Simulation summary

orthorhombic V₄Sc₂Si₅ (Ibam); r²SCAN; average volume per atom: 14.4 Å^3/atom